First-principles data

| Crystal | Theory | Remark | ΔE for moving the solute from its most stable bulk Mo site to the segregation site (negative = downhill) [eV] |
|---|---|---|---|
| diffusive transport of germanium along the Σ5[001](310) symmetric tilt GB in molybdenum (bcc) | DFT-PBEsol | the same calculation in r2SCAN missed its lab check | -0.54 |